Formula, Symmetry, Case, Functional, Surface energy [J/m²]
intermetallic Fe₅Co₂Pt₂Ni, "P4mm, no. 99", "(110) face, slab thickness = 5.7 Å", MACE-MPA-0 (machine-learned potential), 2.12